At the r²SCAN on HSE06 geometries level, the (Si_N + V_N) complex in β-silicon nitride (P63/m) (charge -3, spin 1/2, on the N site with 3 Si at a mean 1.74 Å and the N site with 3 Si at a mean 1.74 Å, about C1 symmetry, nucleus: Si with 3 N at 1.75 to 1.80 Å and 1 Si at 2.18 Å, 5.21 Å from the atom with the most spin) shows a net spin on the atom (in its Voronoi cell) of 0.015 electrons.
At the PBEsol on HSE06 geometries level, Al on Hf's site next to interstitial F in monoclinic HfO2 (P21/c) (charge -1, spin 1/2, about C1 symmetry, nucleus: F with 3 Hf at 2.12 to 2.66 Å and 3 O at 2.36 to 2.42 Å, part of the defect, 2.36 Å from the atom with the most spin) (remark: this charge is never the stable one) shows a net spin on the atom (in its Voronoi cell) of 0.002 electrons.